Within PET-MAD-S 1.6 (machine-learned potential), the francium platinum fluoride FrPtF₆ (space group R-3m) (+1% (0001) biaxial strain) (remark: doubtful: it relaxed to a cell whose proportions differ from the given one's by over 8%) is found to have a lowest optical phonon at the zone centre (negative if imaginary) of 60.88 cm⁻¹.
BaB₂SnO₆ (space group R-3) was studied in DFT-LDA, where its mean electronic relative permittivity equals 3.212, its long-wavelength refractive index (mean over directions) equals 1.792 and its birefringence (extraordinary less ordinary index) equals -0.116.
ordered Mg₀.₂₅Cd₀.₇₅S (space group P-43m) was studied in DFT (PBEsol) (remark: without LO-TO splitting), where its highest zone-center phonon equals 331 cm-1.
Within B3LYP, NiAs-type BaO is found to have a lowest optical phonon at the zone centre (negative if imaginary) of 73.30 cm⁻¹.
Within HISS+SOC, Hf4S5Te3 (space group Pm) (-0.8% uniaxial strain along [100]) (remark: doubtful) is found to have a calculated band gap of 0.39 eV.
half-Heusler ZnLiSb was studied in AM05, where its calculated smallest direct gap equals 0.780 eV.
orthorhombic TiBaO₃ (under +2.25% shear between [100] and [001]) was studied in B3PW91, where its calculated smallest direct gap equals 4.593 eV. When unstrained TiBaO3 (P4mm) is measured, the smallest direct gap is 3.05 eV (298 K, optical absorption).
Within DFT (PBEsol), the Nb-Co-Ga-Bi compound Nb₂Co₂GaBi (space group I-42d) is found to have a bulk modulus of 167 GPa.
PtHf₂Se₃STe₂ (space group Cm) was studied in HSE06+D3(BJ), where its calculated band gap equals 0.72 eV.
Within WC, the Fe-Pb compound Fe₅Pb (space group P-3m1) is found to have a magnetic moment of 2.00 μB/atom.
the chromium silicide CrSi₂ (space group P4/mmm) was studied in RPA@PBEsol (remark: not the ground state; doubtful: it includes the strain energy of another functional's geometry), where its formation energy equals -0.07 eV/atom. Experimentally, CrSi2 (P6222) has a formation enthalpy of -23.1 kcal/mol, or -0.334 eV/atom (298 K).
the cesium potassium bismuth fluoride CsK₂BiF₆ (space group R3) (at a pressure of 1.5 GPa) was studied in r2SCAN meta-GGA, where its lowest optical phonon at the zone centre (negative if imaginary) equals 62.54 cm⁻¹, its mean electronic relative permittivity equals 2.235, its long-wavelength refractive index (mean over directions) equals 1.495 and its birefringence (extraordinary less ordinary index) equals -0.024.
Rb₂CN₂ (space group C2/m) was studied in PET-OMat-S (machine-learned potential), where its formation energy equals -0.52 eV/atom.
Within PET-OMAD-S+D3(BJ) (machine-learned potential), SnBrI₃ (space group P2₁) (at a pressure of 2 GPa) (remark: without LO-TO splitting) is found to have a highest zone-center phonon of 260 cm-1.
Within r2SCAN meta-GGA, In₂GaZnAu₄Ba₂ (space group C222) (+1% (001) biaxial strain) is found to have a lattice constant a of 6.496 Å, a lattice constant b of 11.94 Å, a lattice constant c of 6.394 Å, a density of 9.559 g/cm³, a mean distance to the nearest neighbour of 2.898 Å and a shortest distance from Ga to its first shell of neighbours of 2.737 Å.
Ti3VIn2 (space group P4/mmm) (at 10 GPa) was studied in r2SCAN meta-GGA, where its lattice constant a equals 3.141 Å, its lattice constant c equals 9.979 Å, its density equals 7.153 g/cm³, its mean distance to the nearest neighbour equals 2.737 Å and its mean distance from the V site to its 8 nearest neighbours equals 2.613 Å.
Within r2SCAN meta-GGA, the hafnium tantalum tungsten silicide Hf₄TaW₃Si₄ (space group I-42m) (-2.25% (001) biaxial strain) is found to have an energy relative to the unstrained cell of 23.67 meV/atom and a mean in-plane stress, positive in tension of -10.55 GPa.
rock salt CdS (space group Fm-3m) (under uniaxial strain of +1% in the [111] direction, other dimensions fixed) was studied in PBEsol+D3, where its energy relative to the unstrained cell equals 0.782 meV/atom and its uniaxial stress, positive in tension equals 1.282 GPa.
Within DFT (PBEsol), Hf3Si (space group Pm-3m) (on the lattice of Ti3Si) is found to have a density of states within about 0.2 eV of the Fermi level of 0.836 states/eV per atom, a mean Fermi velocity of 4.551 10⁵ m/s, a Drude plasma energy (mean over directions) of 6.257 eV and a resistivity times mean free path, ρλ (mean over directions) of 6.758 10⁻¹⁶ Ω m².
Within B3PW91, ZnCaSi₂N₄ (space group I-4) is found to have a calculated band gap of 4.47 eV.
Within DFT (PBEsol), CdSnSiO5 (space group C2/c) is found to have a formation energy of -2.00 eV/atom.
ordered Sr₀.₅Ca₀.₅IrFeSi₂ (space group C222) was studied in DFT (PBEsol) (remark: without LO-TO splitting), where its highest zone-center phonon equals 447 cm-1.
Within DFT (PBEsol), the Nb-Ni-Sn compound NbNi₆Sn (space group P4/mmm) is found to have a formation energy of -0.27 eV/atom.
Within HSE06 hybrid DFT, otavite (CdCO₃) (space group R-3c) (at a pressure of 3 GPa) is found to have a calculated band gap of 4.61 eV.